Calculated properties

With r²SCAN+rVV10, we obtain for Pt3GeSe5 [No. 8] a D_calc of 9.14 g/cm³, a ΔE vs. competing phases of 35 meV atom⁻¹, a cohesive energy E_c of 4.46 eV per atom and a density of states at the Fermi level of 0.14 per eV per atom. Calculations on YCuTe2 [No. 156] with DFT (r2SCAN) yield a D_calc of 6.00 g/cm³, a ΔE vs. competing phases of 29 meV atom⁻¹ and a cohesive energy E_c of 4.20 eV per atom. Calculations on SrSn2Se5 [No. 33] with DFT (r2SCAN) yield a D_calc of 5.29 g/cm³, a ΔE vs. competing phases of 44 meV atom⁻¹ and a cohesive energy E_c of 3.49 eV per atom. Calculations on Fe2Be [No. 63] with DFT (PBEsol) yield a D_calc of 6.87 g/cm³, a ΔE vs. competing phases of 64 meV atom⁻¹ and a density of states at the Fermi level of 0.64 per eV per atom. Calculations on double perovskite K2NaAlH6 with DFT (r2SCAN) yield a D_calc of 1.71 g/cm³, a ΔE vs. competing phases of -31 meV atom⁻¹ and a cohesive energy E_c of 2.38 eV per atom. Calculations on Mg4SiN4 [Cmcm] with DFT (r2SCAN) yield a D_calc of 2.97 g/cm³ and a cohesive energy E_c of 4.37 eV per atom. Experiment gives CuF2 (P21/c) a density of 4.85 g/cm³ and a cohesive energy of 3.55 eV per atom (heats of formation). With DFT (r2SCAN), we obtain for cupric fluoride [No. 61] a D_calc of 5.12 g/cm³ and a cohesive energy E_c of 3.70 eV per atom. With DFT (r2SCAN), we obtain for HfZr3C2 [Amm2] a D_calc of 7.76 g/cm³, a ΔE vs. competing phases of 75 meV atom⁻¹, a cohesive energy E_c of 7.12 eV per atom and a density of states at the Fermi level of 0.61 per eV per atom. With r²SCAN+U, we obtain for La8Ti5ReO24 [No. 148] a D_calc of 6.74 g/cm³ and a ΔE vs. competing phases of 33 meV atom⁻¹. With DFT (r2SCAN), we obtain for Na2TcPb [Pbcm] a D_calc of 5.65 g/cm³, a ΔE vs. competing phases of 98 meV atom⁻¹, a cohesive energy E_c of 2.89 eV per atom and a density of states at the Fermi level of 0.55 per eV per atom. With DFT (r2SCAN), we obtain for In2GeO2 [No. 4] a D_calc of 5.37 g/cm³ and a cohesive energy E_c of 3.99 eV per atom. With DFT (r2SCAN), we obtain for BaOs2O6 [No. 123] a D_calc of 8.60 g/cm³ and a cohesive energy E_c of 5.49 eV per atom.